Calculated properties

[LDA] ScInO₃ in R32 (remark: doubtful): reciprocal of the direction-averaged inverse hole effective mass = 1.348 mₑ
[PBEsol] hexagonal lithium antimonide in P6₃/mmc: reciprocal of the direction-averaged inverse hole effective mass = 0.435 mₑ
[LDA] ordered Si₀.₅Ge₂.₅N₄ in Pm, +0.75% (001) biaxial strain: reciprocal of the direction-averaged inverse hole effective mass = 1.271 mₑ
[optB88-vdW] AlGaIn₂O₆ in Cm, [100]–[010] shear strain: +6.75% (remark: doubtful): reciprocal of the direction-averaged inverse hole effective mass = 2.561 mₑ
[LDA] hexagonal boron nitride, -2% (0001) biaxial strain (remark: doubtful): reciprocal of the direction-averaged inverse hole effective mass = 1.057 mₑ
[PBE] CaLiAs in P-62m: reciprocal of the direction-averaged inverse hole effective mass = 0.273 mₑ, VRH shear modulus G = 36.51 GPa, Young's modulus (Voigt–Reuss–Hill average) = 86.03 GPa, C11 = 82.42 GPa, C12 = 19.71 GPa
[PBE+D3] ZnSiO3 in Cm, -2% uniaxial strain along [001] (remark: doubtful): reciprocal of the direction-averaged inverse hole effective mass = 1.397 mₑ
[PBEsol] LaTaO4 in Cmc21, +4.5% shear strain between [100] and [010] (remark: doubtful: two programs disagree under PBEsol): reciprocal of the direction-averaged inverse hole effective mass = 2.792 mₑ
[LDA] NbTaNa₂O₆ in R3̄ (remark: doubtful): reciprocal of the direction-averaged inverse hole effective mass = 3.836 mₑ
[PBE] Ba2SrTi3O9 in P4mm, +1.5% biaxial strain in the (100) plane, other dimensions held: reciprocal of the direction-averaged inverse hole effective mass = 1.354 mₑ, strain energy = 4.006 meV atom⁻¹, avg. in-plane stress (+ = tension) = 3.454 GPa
[PBE] BaSr2Sn3O9 in P4/mmm, +3% biaxial strain in the (001) plane, other dimensions held (remark: doubtful: the gap is so narrow that the bands may be inverted): reciprocal of the direction-averaged inverse hole effective mass = 1.118 mₑ
[PBE] GaBP₂ in P3m1: reciprocal of the direction-averaged inverse hole effective mass = 0.325 mₑ